Simulation summary

amorphous HfO2 with 6.7 OH per nm², SiH3Cl adsorbed, 1.19 nm² cell / transition-state theory on HSE06-D3(BJ)//r2SCAN+rVV10 (remark: not checked against measurements; one patch of a glass that a learned potential made) / Arrhenius parameter E_a of molecular desorption at 250 °C 0.72 eV / log10 of the rate coefficient for molecular desorption in s⁻¹ at 150 °C 8.5 / log10 of the rate coefficient for molecular desorption in s⁻¹ at 250 °C 10.2 / log10 of the rate coefficient for molecular desorption in s⁻¹ at 350 °C 11.3 / log10 of the rate coefficient for molecular desorption in s⁻¹ at 450 °C 12.1